According to DD-r²SCAN, a F-for-O substitution paired with an Y-for-Hf substitution (F_O–Y_Hf) in hafnium oxide (HfO2) (Pca21) (lowest-energy configuration for each charge state) (remark: not checked against measurements) has a (+1/0) donor level above the valence band of 0.84 eV, a pressure coefficient of the (+1/0) charge transition level with respect to the valence band edge of -4 meV/GPa and a pressure coefficient of the energy separation from the (+1/0) level up to the CBM of 15 meV/GPa.

According to rev-vdW-DF2, CH3OH(ads) → CH3(ads) + OH(ads) on Cl-covered Ir(111), initial Cl coverage 7.8 atoms nm⁻² (surface cell area 1.03 nm²) (remark: the search may have missed a lower arrangement of the layer; a lower path, on which other bonds change too, may exist) has a C-O separation at the saddle point for the dissociating bond of 2.08 Å, a ν_imag of the transition state (magnitude, slab frozen) of 540 cm-1, a net Bader charge of the adsorbate at the transition state of -0.05 e and an E_ZPE(TS) − E_ZPE(IS) of -0.12 eV.

According to HSE06, an O vacancy near the interface of amorphous SiO2 on β-Ga2O3(010) (5.8 Å into the amorphous SiO2 from interface 1, at a site bonded to 2 Si) (remark: one site in one model; includes a wider rearrangement of the stack; not converged with the cell's size; this method missed its lab check) has a Fermi-level position of the +2/0 charge-state crossover above the β-Ga2O3 VBM of 2.42 eV, a transition level below conduction band of β-Ga2O3 (+2/0) of 1.77 eV, an ε(+2/0) − E_VBM, a-SiO2 of 2.71 eV and a (+2/0) charge transition level below the CBM of amorphous SiO2 of 4.76 eV.

At the r²SCAN on HSE06 geometries level, an Os-for-Al substitution (Os_Al) in wurtzite aluminum nitride (charge +3, spin 1, about C3v symmetry, nucleus: Al with 4 N at 1.86 to 2.01 Å, 3.23 Å from the atom with the most spin, mean of 3 alike) (remark: the isotropic part lacks core polarization) shows an isotropic ²⁷Al HFCC of 3.55 MHz and an axial part b of the aluminum-27 hyperfine interaction (A∥ = A_iso + 2b) of 1.65 MHz.

At the r²SCAN+rVV10 level, a surface O atom (bonded to 5 Mg, and to Si of the adsorbate; 0.2 Å above the adsorbate-free surface's top heavy atom) beside intact adsorbed SiH2(NHtBu)2 on clean (100)-oriented MgO surface (areal coverage of 0.71 per square nanometer) shows a length of the shortest oxygen–magnesium bond of 2.20 Å, a longest O–Mg bond of 2.29 Å and an O(surface)-Si(adsorbate) bond distance of 1.72 Å.

At the ωB97M-V//ωB97X-D3(BJ) level, the gas-phase dissociation InCl2(hfac)⁺ → InCl(hfac)⁺ + Cl (hfac: hexafluoroacetylacetonato) (remark: not checked against measurements) shows a ΔE_diss(0 K) of 1.76 eV.

According to r²SCAN molecular dynamics, one impact of a neutral 75 eV Ar atom on Si(100)-(2×1) with Cl-saturated dimers (1 Cl on each dimer Si) (vertical incidence, aimed 0.1 Å from the highest Si, line passing 0.75 Å from an Cl at z = +1.9 Å and 0.10 Å from an Si at z = 0 (z up from the top), slab 0 K) (remark: one trajectory, not a mean) has a residual kinetic energy of the retained atoms when the run ends at 527 fs of 12.44 eV, a change in potential energy ΔU at the end of the trajectory, t = 527 fs of 25.68 eV and a dissipated energy E_diss from damping that mimics the surrounding solid (end of run, 527 fs) of 34.07 eV.

At the rev-vdW-DF2//r²SCAN+rVV10 level, the etch step (*O)2Si(OH)2 + H2O(g) → (*O)Si(OH)3 + *OH (H2O breaking the Si-O back bond) on OH-terminated a-SiO2, 4.1 OH/nm² (initial d(Si–O) = 1.60, 1.63, 1.64, 1.64 Å at one Si site, 1.45 nm² supercell) (remark: not checked against measurements; one patch of a glass that a learned potential made; one site of one small amorphous model; the surface is metastable, as it has a lower form) shows an energy change from the separated reactants to the product of -0.26 eV and an energy change of reaction from isolated reactants to product, best site found of -0.49 eV.

According to r2SCAN, F trapped at a vacancy of Al in Ti2AlC (P63/mmc) (F next to 3 Ti) (remark: not checked against measurements) has an interstitial F–vacancy binding energy without zero-point correction (positive = attractive) of 1.79 eV and a ZPE-corrected binding energy of interstitial fluorine to the vacancy (positive for attraction) of 1.77 eV.

At the r2SCAN level, N on O's site next to Zr on In's site in bixbyite In2O3 (Ia-3) (charge 0, C1 symmetry, atom: the defect's N, with 1 Zr and 3 In as neighbours) shows an Einstein frequency along the stiffest axis (all other atoms fixed) of 654 cm-1, an Einstein wavenumber along the intermediate principal axis (all other atoms fixed) of 519 cm-1 and a single-atom vibrational frequency in the softest direction with all other atoms frozen of 465 cm-1.

According to DLPNO-CCSD(T)/CBS//B3LYP-D4 plus ωB97M-V/SMD solvation, the aqueous cleavage of the Si-N bond of SiF3-NHBH2 (a cluster model of SiBN) by HF (3 further explicit waters, etchant at 1 mol/L, associative path) (remark: this method missed its lab check; the change with temperature is unreliable; ωB97M-V's Si-N barriers are far below those from measured etch rates) has a log₁₀(k_TST/s⁻¹) per bond (80 °C, [etchant] = 1 M) of 4.2.

According to PBEsol on HSE06 geometries, S on O's site next to a vacancy of Ga in beta-Ga2O3 (C2/m) (charge 0, spin 1/2, on the Ga site with 4 O at a mean 1.84 Å and the O site with 3 Ga at a mean 1.87 Å, about C1 symmetry, nucleus: S with 1 O at 1.60 Å and 1 Ga at 2.30 Å, part of the defect and with the most spin) (remark: a lower, rearranged state exists; the sign means little, as η is near 1) has a ³³S NQCC of -34.3 MHz.

At the rev-vdW-DF2 level, the surface reaction HBr(a) → Br(a) + H(a) on Si-terminated HfSi(210), indexed with b < c < a (remark: this method missed its lab check; the saddle is mainly another motion than the bond's breaking) shows an Ea from the adsorbed reactant of 0.02 eV and an ETS relative to the gas-phase reactant of -0.57 eV.

According to LAK with a full core hole on r²SCAN geometries, an O atom (of a hydroxyl; neighbours Zn at 2.00 Å (which has 4 O), Zn at 2.06 Å (4 O), Zn at 2.11 Å (4 O); H at 0.987 Å; 0.99 Å from the defect) at interstitial H (charge +1; as a hydroxyl; nearest metals Zn at 2.4 Å, Zn at 2.4 Å, Zn at 2.7 Å, In at 2.8 Å and Ga at 2.9 Å) in InGaZnO4 (amorphous, low density, 5.24 g/cm³) (broadened by 1 eV, energy scale aligned to the experimental peak of ZnO) (remark: not checked against measurements; a learned potential made the glass; includes a lasting rearrangement of the glass) has a maximum cross-section σ_max of the 1st of 3 O K-edge absorption peaks of 1.10 Mb, a σ_peak (O K-edge, 2nd of 3 peaks) of 1.24 Mb and an O K-edge absorption cross section at the 3rd of 3 peaks of 1.24 Mb.

According to rev-vdW-DF2, the reaction Al(CH3CH(CH2)CH3)2I* → Al(CH3CH(CH2)CH3)I* + CH3CH(CH2)CH3* on Al/Cu-terminated θ-CuAl2(101) (remark: this method puts whole depositions too far uphill) has a reaction energy for separately adsorbed reactants and products of -0.25 eV.

According to r²SCAN+rVV10, the band of the bend of GeH bonded to three Ge (one mode per cell) at the reacting site after the step SiH2Cl2(g) → SiHCl2* + H* (at the two atoms of one dimer (bare Ge and bare Ge)) on clean Ge(001)-2×1 (2.6 nm² cell) (remark: the product may have lower forms) has a harmonic frequency of 548 cm-1 and a harmonic band position after H → D exchange of 392 cm-1.

According to HSE06 on r²SCAN geometries, Zn2SnO4 (P4122) with In on 6.25% of the Zn sites (1.5×10²¹ cm⁻³) (periodic array of neutral dopants, site beside 6 O, at the undoped r2SCAN lattice, site symmetry 2, no spin-orbit coupling) (remark: this method missed its lab check; another form is close in energy, and other methods may prefer it) has a computed bandgap shift upon doping, measured between the host-like band edges of -0.204 eV.

At the r2SCAN level, N replacing O, plus added H, near the interface of an amorphous Al2O3 layer on amorphous In3GaZn2O8 (within non-crystalline In3GaZn2O8, 2.4 Å from interface no. 1) (remark: one site in one model; one charge is only metastable; the glass itself may hold the carrier; the passivant doesn't stay bonded at the defect; the same calculation in HSE06 missed its lab check) shows an ε(+1/0) − E_VBM, a-In3GaZn2O8 of -0.25 eV.

According to LAK on r²SCAN geometries, an O atom (bonded to 1 Ga and 3 Zn; to 1 Ga and 2 Zn without the defect; 2.94 Å from the defect) at an O vacancy (charge 0; the missing O was bonded to 1 Ga and 3 Zn; nearest metals Ga at 1.4 Å, Zn at 1.7 Å, Zn at 2.0 Å, Zn at 2.3 Å and Zn at 3.4 Å) in a-Ga-Zn-O (cation ratio Ga:Zn = 1:5) (remark: such values missed their lab check; a learned potential made the glass) has a ¹⁷O C_Q of 3.55 MHz.

According to ωB97X-D3(BJ), the reactant complex (RC) of the protolysis SnCl4(g) + CH3CH2OH(g) → Sn(CH3CH2O)Cl3(g) + HCl(g) (total electron spin 0) has a hydrogen–chlorine distance for the bond that the reaction forms of 2.68 Å and a Mayer bond order (MBO) of the H–Cl bond created during the reaction of 0.00.

According to PBE0-D3(BJ) on r²SCAN+rVV10 geometries, the reaction Si-O + H2S → Si-SH + H-O of one molecule with one Si-O bond in La2Si2O7 in the amorphous state (one site selected for a low-lying product, d(Si–O) = 1.58 Å, attacked Si with 4 O neighbors, leaving O with 1 Si and 2 La, ∠ at O = 103° and 147° from this bond) (remark: a learned potential made the glass) has a computed Γ-point band gap of the cell before the molecule is introduced of 6.59 eV.

At the r2SCAN level, an O atom (neighbours Ga at 1.90 Å (which has 4 O), Zn at 2.06 Å (4 O), In at 2.10 Å (6 O), In at 2.45 Å (6 O); 3.74 Å from the defect) at interstitial H (charge -1; as H on metal; nearest metals Zn at 1.7 Å, In at 1.8 Å, In at 2.8 Å, In at 2.8 Å and Ga at 3.4 Å) in a-In–Ga–Zn–O with cation ratio In:Ga:Zn = 3:1:2 (remark: not checked against measurements; a learned potential made the glass; usually not the lowest form at this charge; without the cell's charged background, about 0.2 eV higher per unit of positive charge; with the core hole its sign may differ) shows an initial-state contribution to the O 1s binding energy shift from the average over O atoms in the defect-free film of -0.27 eV and an initial-state ΔBE(O 1s) vs. the same atom without the defect of -0.50 eV.

According to optB86b-vdW, a vdW bilayer of GaSe with zero twist angle and AbbA BccB stacking (biaxially strained by -2%, stacking written from the bottom layer up, anion sites capitalized) (remark: not checked against measurements) has a potential step (top vacuum minus bottom vacuum) of -23.7 mV, a rigid-layer shear mode frequency of 12.8 cm-1, an interlayer breathing mode of rigid layers of 24.6 cm-1 and a site-averaged interlayer electrostatic potential difference φ_upper − φ_lower of -23.7 mV.

At the PBE0-D3(BJ)/SMD//B3LYP-D4 level, hydrated HF and H3O⁺ cleaving the Ge-Ge bond of GeH(GeH3)(OH)-GeH3, a cluster model of Ge (reactants plus 3 explicit H2O, preformed etchant complex conc. 1 M, associative mechanism) (remark: this method missed its lab check; the change with temperature is unreliable; ωB97M-V's barriers for Ge and SiGe are far above those from measured etch rates) shows a log10 of the reaction rate per bond in 1/s from the Eyring equation at 80 °C with the preassociated etchant complex at 1 M of -9.9.

According to HSE06 on r²SCAN geometries, an In atom (bonded to 5 O; 3.80 Å from the defect) at an O vacancy with one H 3.4 Å away (charge -1; as H on metal; the missing O was bonded to 3 In and 1 Zn; the metals nearest to the vacant site are Zn at 1.6 Å, In at 1.9 Å, In at 1.9 Å, In at 2.8 Å and In at 3.4 Å) in a-In-Zn-O (cation ratio In:Zn = 1:1) (remark: such values missed their lab check, which had only other elements; a learned potential made the glass; it may ionize in a larger cell; metals trap two of the electrons, and in HSE06 such forms are almost never as stable as charge +1) has a C_Q (e²qQ/h) of ¹¹⁵In of -203 MHz.

According to r²SCAN on PBEsol geometries, Ar randomly substituted for Al in nickel monoaluminide (NiAl) (Pm-3m) (c = 2.8/100 per lattice site, or 6% relative to Al sites only) (remark: many defects may have changed form on relaxing) has an approx. Ni share of PDOS(EF) of 91 %, an approx. Al share of PDOS(EF) of 8 % and an approx. Ar share of PDOS(EF) of 1 %.

According to PBEsol ΔSCF on r²SCAN+rVV10 geometries, a C atom (in CH3Al; bonded to 3 H and Al) of the adsorbed product of the step O-H* + O-AlMe2* → (O)2AlMe* + CH4 (earlier: AlMe3 monomer binds at O-H and loses Me as CH4) on hydroxylated hexagonal La2O3(0001) surface at a coverage of 10.0 OH nm⁻² (areal coverage of 0.83 per square nanometer) (remark: its lab check passed, but had no case like this; one of several forms of this termination; the surface is metastable, as it has a lower form; the product may have lower forms; a little less sure, as it converged slowly) has a C 1s BE (vs. E_vac of the adsorbate-free surface, one-point calibration to experiment) of 287.35 eV.

According to HSE06, a C-for-B substitution paired with a N vacancy (C_B–V_N) in boron nitride (BN) (F-43m) (charge +1, spin 1/2, about C3v symmetry, nucleus: B with 4 N at 1.56 to 1.57 Å, 5.25 Å from the atom with the most spin, mean of 3 alike) (remark: in a test radical the isotropic part was over 25% off the all-electron value) has a ¹¹B Fermi contact term A_iso of 2.74 MHz and a ¹¹B anisotropic hyperfine constant b (A∥ = a + 2b) of 0.53 MHz.

At the r²SCAN ΔSCF level, an In atom (with a share of the trapped electrons; neighbours O at 2.10, 2.11, 2.23 and 2.25 Å; nearest metal In at 2.88 Å; 2.35 Å from the defect) at an O vacancy with one H 2.5 Å away (charge -1; as H on metal; the missing O was bonded to 3 In; the metals nearest to the vacant site are In at 1.9 Å, In at 2.2 Å, In at 2.4 Å, In at 2.5 Å and Ga at 3.6 Å) in amorphous In-Ga-Zn oxide (In:Ga:Zn = 5:1:6) (remark: not checked against measurements; a learned potential made the glass; it may ionize in a larger cell; metals trap two of the electrons, and in HSE06 such forms are almost never as stable as charge +1; includes a lasting rearrangement of the glass; without the cell's charged background, about 0.2 eV higher per unit of positive charge) shows an In 3d core-level binding energy shift relative to the In average in the defect-free film of -0.12 eV.

According to rev-vdW-DF2, the band of the antisymmetric Ru-O stretch of O bonded to Al and three Ru (one mode per cell) at the reacting site after the step AlMe3 → AlMe2* + Me* on Ru(0001), with a quarter layer of O in hcp hollows (2×2) (1.0 nm² cell) (remark: not checked against measurements; the product may have lower forms) has an IIR per cell (E ⊥ surface) of 0.1 km/mol.

According to DD-PBE0 on HSE06 geometries, a Cd-for-Sn substitution (Cd_Sn) in rutile tin dioxide (P42/mnm) (charge +1, spin 3/2, about C1 symmetry, nucleus: O with 2 Sn at 2.02 to 2.06 Å and 1 Cd at 2.14 Å, 2.76 Å from the atom with the most spin) has an a_iso(¹⁷O) of -11.8 MHz, a ¹⁷O anisotropic hfi parameter (A∥ − a)/2 of -11.2 MHz, a CQ(¹⁷O) of 8.26 MHz and a Voronoi atomic spin population ρ of 0.205 electrons.

At the r²SCAN on HSE06 geometries level, a Pt-for-Ga substitution (Pt_Ga) in wurtzite gallium nitride (P63mc) (charge +1, spin 1, about Cs symmetry, nucleus: Ga with 4 N at 1.93 to 1.96 Å, 3.18 Å from the atom with the most spin, mean of 2 alike) (remark: the ground state is unsure; the isotropic part lacks core polarization; in a test radical the isotropic part was over 25% off the all-electron value) shows a gallium-69 contact hyperfine constant of -4.71 MHz and a dipolar hyperfine coupling T(⁶⁹Ga) (A∥ = A_iso + 2T) of -1.13 MHz.